With PBEsol, we obtain for orthorhombic PbLaLuS₄ (space group Pnma) a theoretical lowest direct bandgap of 1.23 eV. With HSE06, we obtain for Rb2BeSe2 (space group Ibam) a theoretical lowest direct bandgap of 3.73 eV. With r²SCAN, we obtain for tetragonal NH₄In₂Br₃ (space group P4̄2m) a theoretical lowest direct bandgap of 2.38 eV. Calculations on orthorhombic Mn₃As₂ (space group Ibam) with HSE06 yield a theoretical lowest direct bandgap of 1.61 eV.